Computed values

CHCC(ads) → CH(ads) + C2(ads) on C49-TiSi2(021) (Si termination, a < c < b) / r2SCAN+rVV10//rev-vdW-DF2 (remark: not checked against measurements) / reaction energy E_rxn, non-interacting separate adsorbates: 0.05 eV
the Σ33 (225)[1-10] symmetric tilt grain boundary in fcc Au / DFT (r2SCAN) (remark: this method missed its lab check; may include another fault beside the boundary; a lower structure may exist; may depend on the cell's size) / GBE: 0.259 J m⁻² / excess volume per area, ΔV/A: 0.17 Å
non-crystalline InGaZnO4 formed by cooling at 3 kelvin per picosecond, O atom (bonded to 3 Ga; 3.96 Å from the defect) at interstitial H (charge -1; as a hydroxyl; nearest metals Ga at 2.6 Å, Ga at 2.6 Å, Zn at 3.1 Å, Zn at 3.1 Å and Zn at 3.2 Å) / LAK on r2SCAN geometries (remark: such values missed their lab check; a learned potential made the glass; metals trap two of the electrons, and in HSE06 such forms are almost never as stable as charge +1; includes a lasting rearrangement of the glass) / ¹⁷O C_Q: 5.85 MHz
amorphous ternary oxide containing gallium and zinc in a mole ratio of 5 to 1, O atom (neighbours Ga at 1.83 Å (which has 4 O), Ga at 1.89 Å (3 O), Ga at 1.94 Å (5 O); 2.97 Å from the defect) at an O vacancy (charge +1; the missing O was bonded to 3 Ga; nearest metals Ga at 1.8 Å, Ga at 1.9 Å, Ga at 2.5 Å, Zn at 3.1 Å and Ga at 3.4 Å) / HSE06 on r2SCAN geometries (remark: not checked against measurements; a learned potential made the glass; this form is never the stable one in HSE06) / A_iso(¹⁷O): -68.2 MHz / principal ¹⁷O hyperfine coupling constant of smallest magnitude: -58.0 MHz / ¹⁷O hyperfine tensor eigenvalue of second-largest magnitude: -58.8 MHz / ¹⁷O hyperfine coupling Azz (largest-magnitude principal value): -87.9 MHz
CH3N(CH)CH(ads) on IrAl(110) with Al/Ir termination / r2SCAN+rVV10//rev-vdW-DF2 (remark: the same calculation in rev-vdW-DF2 missed its lab check) / E_f [CH4(g)/NH3(g)/H2(g) reference]: 3.05 eV
4H-SiC, Ga hopping between interstitial positions, path: the lowest for long-range travel within one plane, charge +3 / hybrid DFT (HSE06) (remark: not checked against measurements) / migration barrier: 1.71 eV
gas-phase reaction CH3C(O)OH + SiCl(OSiH3)3 → HCl + Si(OSiH3)3(OC(O)(CH3)), second reactant: a molecular model of a chloride; surface modeled: silica / r2SCAN-D4//ωB97X-D3(BJ) (remark: not checked against measurements) / enthalpy change from reactants to products at 298 K: -13.7 kJ mol⁻¹
layer of adsorbed NH on Si-terminated ZrSi2(021) (lattice parameters c < a < b), cell cross-section 0.92 nm^2 / rev-vdW-DF2 (remark: the surface itself rearranges; may be far too high, as forms that rebuild the surface were set aside) / φ (coverage 15.3 nm⁻²): 4.49 eV / average Bader charge per adsorbate at a coverage of 15.3 nm⁻²: -1.40 e / φ (coverage 16.4 nm⁻²): 3.94 eV / average Bader charge per adsorbate at a coverage of 16.4 nm⁻²: -1.41 e
conversion of the ring species cyclo[CCHCH(O)CHCHCH]* to cyclo[CCCH(O)CHCHCH]* with release of H* onto Mo(321) / rev-vdW-DF2 (remark: this method missed its lab check) / intrinsic activation energy of the surface step, from the adsorbed reactant: 0.21 eV
gas-phase reaction AlH2Et → AlH2 + Et / CCSD(T)//PBE0-D3(BJ) (remark: not checked against measurements) / bond strength as the dissociation enthalpy at T = 298 K: 318.7 kJ mol⁻¹
loss of one H atom from adsorbed Ta(CH3)2 to the surface, forming Ta(CH2)(CH3)* and H*, on Si-terminated TaSi2(10-12) / optB88-vdW//rev-vdW-DF2 (remark: this method puts whole depositions too far uphill) / reaction energy E_rxn, non-interacting separate adsorbates: -0.37 eV
WCl4(NCO)⁺ + Cl + 2e⁻ channel in electron ionization of gaseous WCl5(NCO) / B2GP-PLYP-D3(BJ)//ωB97X-D3(BJ) (remark: not checked against measurements) / Eth (thermochemical, 0 K): 10.54 eV
gaseous MoF2(NH2), name: amidodifluoromolybdenum / B2GP-PLYP-D3(BJ)//ωB97X-D3(BJ) (remark: not checked against measurements) / IE_v: 8.79 eV / adiabatic IE: 8.40 eV
Sc-doped polar orthorhombic HfO2 (Pca2₁) with Sc on 6.25% of cation sites and charge-compensating vacancies on 1.56% of O sites, (001) film, +3% epitaxial strain, one Hf30Sc2O63 SQS supercell / DFT (LDA) (remark: not checked against measurements) / average clamped static dielectric constant: 24.4 / low-frequency dielectric constant along the growth direction at constant strain: 24.1 / ⟨ε∞⟩: 5.11 / κ along the long axis a (static, fixed strain): 21.0 / static relative permittivity εr along the b axis at constant strain: 28.0 / κ along the polar axis c (static, fixed strain): 24.1
TiO2 in the rutile structure with Al on 1 of the Ti sites and H on 1 of the interstitial sites in 8 formula units, (101) epilayer commensurately strained on IrO2, most stable atomic arrangement identified, sp. gr. P1 / r2SCAN+rVV10 (remark: not checked against measurements; for one orientation of the dopants) / effective coordination number of Ti: 5.8 / largest deviation of Ti from its ideal lattice site: 0.21 Å / largest deviation of O from its ideal lattice site: 0.25 Å / average length of the bonds to hydrogen: 0.985 Å / smallest nearest-neighbor distance around H: 0.985 Å / effective coordination number of H: 1
loss of one F atom from adsorbed SiH2F to the surface, forming SiH2* and F*, on Si-terminated NbSi2(10-12) / optB88-vdW//rev-vdW-DF2 (remark: not checked against measurements) / reaction energy E_rxn, non-interacting separate adsorbates: 0.00 eV
Al [No. 225], free-standing (110) slab, 2.96 nm thick,, 21 monolayers, 300 K, transport along [1-10] / PBEsol on rescaled r2SCAN geometries (remark: not checked against measurements) / ballistic conductance divided by width (Gb/W): 49.2 G₀/nm / ballistic Landauer conductance per cross-sectional area G/A: 1.28 ×10¹⁵ S/m² / ballistic conductance per unit area relative to bulk: 0.879 / conductivity relative to bulk at the same constant relaxation time: 0.764
GaMg2 [No. 190], r2SCAN-relaxed structure / r2SCAN+SOC / ρ₀λ product along a (constant mean free path approximation): 25.4 ×10⁻¹⁶ Ω m² / resistivity–mean free path product for transport along c, constant-λ approximation: 14.9 ×10⁻¹⁶ Ω m² / ρ·λ (constant-MFP model, with ρ taken as 3/Tr σ): 20.6 ×10⁻¹⁶ Ω m²
β-Si3N4(0001) (6.0 NH2/nm², 6.0 NH/nm²), Cl atom (bonded to 3 F, and to N of the surface) of intact adsorbed ClF3, coverage 0.67 × 10¹⁴ cm⁻² / r2SCAN+rVV10 (remark: at best metastable, as a reacted form is lower) / shortest Cl–F bond length: 1.79 Å / longest Cl-F bond distance: 1.84 Å / adsorbate–substrate bond distance d(Cl–N): 2.04 Å / vertical position with respect to the top non-H surface atom prior to adsorption: 1.7 Å
wurtzite Zn0.67Mg0.33O with Se on 8.33% of the anion sites, stress-free, one quasi-random Zn32Mg16O44Se4 cell, single domain / DFT (r2SCAN) (remark: the same calculation in r2SCAN+rVV10 missed its lab check) / piezoelectric strain constant d33: 13.0 pm/V / piezoelectric strain constant d31: -6.0 pm/V / piezoelectric strain constant d15: -10.5 pm/V / effective d33,f of a film clamped by its substrate, along c: 6.97 pm/V
BC adsorbed on Al-terminated Al3Ta(110) / r2SCAN+rVV10//rev-vdW-DF2 (remark: the same calculation in rev-vdW-DF2 missed its lab check) / E_f [BH3(g)/CH4(g)/H2(g) reference]: 1.78 eV
amorphous ternary oxide containing indium and gallium in a mole ratio of 1 to 1, O atom (bonded to 2 In and 1 Ga; to 2 In and 2 Ga without the defect; 3.12 Å from the defect) at interstitial H (charge -1; as H on metal; nearest metals Ga at 1.7 Å, In at 2.0 Å, In at 2.7 Å, Ga at 3.0 Å and In at 3.6 Å) / DFT (r2SCAN) (remark: not checked against measurements; a learned potential made the glass; usually not the lowest form at this charge; without the cell's charged background, about 0.2 eV higher per unit of positive charge; with the core hole its sign may differ) / initial-state oxygen 1s core-electron binding energy minus its mean value in the film without defects: -0.18 eV / initial-state ΔBE(O 1s) vs. the same atom without the defect: -0.29 eV
bare TiN(100) slab, reaction [C5H7O2]* + TiCl4 → Cl* + [C5H7O2]TiCl3* at a full inhibitor layer of acetylacetone (enol) (bound by Hacac → C5H7O2* + ½ H2; 3.4 per nm²), less one molecule per cell,, 1.78 nm² slab cell, gas phase at 10 Pa / transition-state theory on optB88-vdW//r2SCAN+rVV10 (remark: not checked against measurements; from a constrained structure, not a true saddle; the adsorbed precursor is ionized, so this holds only at about one per cell; the product can fall back, so it assumes a further step that takes 1 s; with estimated vibrations) / log10 of the site-normalized net reaction rate in s⁻¹ at 150 °C, with competing channels neglected: 0.3 / log10 of the site-normalized net reaction rate in s⁻¹ at 250 °C, with competing channels neglected: -2.3 / log10 of the site-normalized net reaction rate in s⁻¹ at 350 °C, with competing channels neglected: -4.0
a single Mo adatom on one layer of pseudomorphic Ta on W(110) / r2SCAN+rVV10 (remark: the added element's arrangement is assumed) / dTS(ad–Ta), shortest, lowest-barrier hop: 2.47 Å / hTS of the easiest hop (zero at the clean surface's outermost atom): 1.97 Å / q_Bader(TS), lowest-barrier hop: -0.37 e / absolute value of the Hirshfeld-projected spin moment on the adatom, easiest-hop TS: 1.18 μB
Zr-O bond-breaking reaction in wet etching of Zr silicate by aqueous HCl (cluster model Zr(OH)3-OSi(OH)3), extra explicit H2O: 3, etchant: 1 mol/L, preassociated, pathway: metal binds incoming ligand first / PBE0-D3(BJ)/SMD//B3LYP-D4 (remark: this method missed its lab check; includes the metal's uptake of water; the metal may hold too few waters; forms with a further bridge, which can be much lower, were left out) / Gibbs free energy of the reactant complex relative to the separated reactants at 25 °C: -64.0 kJ mol⁻¹ / ΔG of TS1 for Zr-Cl bond formation at 25 °C with respect to the separate reactants: -31.2 kJ mol⁻¹ / relative free energy ΔG of IM1 at 25 °C (bond still intact, new ligand other than water at the metal centre, separated reactants taken as zero): -59.7 kJ mol⁻¹ / free energy of the hydrogen-transfer transition state TS2 with respect to the isolated reactants at 25 °C: -25.6 kJ mol⁻¹ / Gibbs energy of the 2nd intermediate with respect to the infinitely separated reactants at 25 °C (bond retained, new group other than water coordinated to the metal): -22.7 kJ mol⁻¹ / Gibbs free energy of the product complex relative to the separated reactants at 25 °C: -35.4 kJ mol⁻¹
α-cristobalite SiO2(101) with 4.9 Q3 silanols (single Si-OH) per nm², reaction O-SiMe3* + SiH2Cl2 → O-SiH2Cl* + SiMe3Cl (inhibitor's displacement; following O-H* + SiMe3(NMe2) → O-SiMe3* + HNMe2; the grafted Si is bonded to one O of the surface), periodic surface cell, 1.63 nm² / ωB97M-V//r2SCAN+rVV10 with a CCSD(T) cluster correction (remark: not checked against measurements) / surface reaction barrier from the adsorbed reactant, E_act: 2.43 eV / ETS − E(separated reactants): 1.97 eV / Ea,overall incl. desorption (largest energy increase from any state to a later one): 2.43 eV
a-InGaZnO (In:Ga:Zn = 5:1:6), O atom (bonded to 1 Ga and 3 Zn; 3.43 Å from the defect) at an O vacancy holding one H (charge +1; as H on metal; the missing O was bonded to 2 In and 2 Zn; nearest metals Zn at 2.0 Å, In at 2.2 Å, Zn at 2.2 Å, In at 2.3 Å and Ga at 3.7 Å) / DFT (r2SCAN) (remark: such values missed their lab check; a learned potential made the glass) / ¹⁷O C_Q: -2.92 MHz / asymmetry parameter of the nuclear quadrupole interaction: 0.17
free pair of neutral antimony and hafnium atoms, most stable electronic state found, E = 0 for the dissociated atoms / scalar-relativistic r2SCAN (remark: not checked against measurements; lacks spin-orbit coupling, which matters here) / interatomic potential at 1.1 Å: 183.3 eV / interatomic potential at 1.2 Å: 120.8 eV / interatomic potential at 1.3 Å: 79.97 eV / interatomic potential at 1.4 Å: 53.21 eV / interatomic potential at 1.5 Å: 35.29 eV / interatomic potential at 1.6 Å: 23.17 eV
graphite(0001), one impact of a neutral 14 eV Ar atom, incident at 45° from the normal, on a line that passes 1.90 Å from C at the top and 1.47 Å from C at the top, slab at 0 K, at the moment of the greatest force on the projectile / PBEsol on r2SCAN geometries (remark: not checked against measurements; one trajectory, not a mean) / potential energy change ΔE_pot from the resting slab and far-off projectile: 4.73 eV
acetylacetonate (acac) adlayer on Ni/Si-terminated NiSi(111), 1.16 nm² cell, acac: acetylacetonate / RPBE//rev-vdW-DF2 (remark: not checked against measurements; a wider cell binds a lone adsorbate more strongly) / mean formation energy per adsorbate at 0.9 per nm², referenced to CH4(g), H2O(g) and H2(g): 5.45 eV
aqueous acid attack by H3O⁺ on cluster-modeled SiO2 (SiF3-OSi(OH)2F) with hydrolytic Si-O bond rupture, with 3 extra explicit water molecules and 1 M etchant, via an associative route / LC-ωPBE-D3(BJ)/SMD//B3LYP-D4 (remark: this method missed its lab check; probably too high, as the hydronium must stay beside the bond) / free energy of the Si–O bond-breaking transition state TS4 relative to the isolated reactants at 25 °C: 72.4 kJ mol⁻¹ / Gibbs free energy of the product complex relative to the separated reactants at 25 °C: 53.8 kJ mol⁻¹
an O vacancy near the interface of monoclinic HfO2(001) on amorphous SiO2, 5.9 Å into the monoclinic HfO2 from interface 2, at a site bonded to 3 Hf / DFT (r2SCAN) (remark: one site in one model; shallow levels aren't counted) / favoured charge state with the Fermi level at the valence band edge of monoclinic HfO2: 2 e / lowest-energy charge state with EF at the CBM of monoclinic HfO2: -1 e